The (100) facet of BeCd3S4 in I-42m (14.0-Å-thick slab) was studied in r2SCAN+rVV10, where its γ_surf equals 1.3 J/m^2.
Within r2SCAN, the (110) facet of HfNiGe in F-43m (10.2-Å-thick slab) is found to have a γ_surf of 2.4 J/m^2.
The (010) surface of Nb2TiC3 in C2/m (9.3 Å film) was studied in HSE06 (remark: doubtful: it includes the strain energy of another functional's geometry), where its γ_surf equals 3.6 J/m^2.
Within PBEsol, the (10-10) surface of MgRuAs in P-62m (5.8 Å film) is found to have a γ_surf of 1.6 J/m^2.
The (110) facet of Zr2NbIn in P4/mmm (7.5-Å-thick slab) was studied in PBEsol, where its γ_surf equals 1.7 J/m^2.
The (100) facet of In5P3Sb2 in C2 (4.8-Å-thick slab) was studied in PET-OMAD-S (machine-learned potential), where its γ_surf equals 0.7 J/m^2.
The (100) facet of MnCo4 in I4/m (8.2-Å-thick slab) was studied in SevenNet-0 (machine-learned potential), where its γ_surf equals 2.0 J/m^2.
Within PBEsol, the (010) facet of GdRu2B2 in Fddd (8.9-Å-thick slab) is found to have a γ_surf of 2.2 J/m^2.